Compound	System	Method	Remark	Initial-state O 1s core-level shift (CLS) from the mean O binding energy in the defect-free film [eV]	Initial-state ΔBE(O 1s) vs. the same atom without the defect [eV]
low-density non-crystalline InGaZnO₄ (mass density 4.75 g/cm³)	O atom (bonded to 1 Ga and 2 Zn; to 1 In, 1 Ga and 2 Zn without the defect; 3.21 Å from the defect) at interstitial H (charge -1; as a hydroxyl; nearest metals Zn at 2.6 Å, In at 2.8 Å, In at 2.8 Å, Zn at 2.9 Å and Zn at 3.1 Å)	r2SCAN	not checked against measurements; a learned potential made the glass; it may ionize in a larger cell; metals trap two of the electrons, and in HSE06 such forms are almost never as stable as charge +1; without the cell's charged background, about 0.2 eV higher per unit of positive charge; with the core hole its sign may differ	-0.92	-0.89